DFT results

When Bi<sub>2</sub>BaOF<sub>10</sub> (space group P1, triclinic) (NSP calculation) is calculated with r2SCAN+rVV10, the volume is 14.8 Å³ per atom.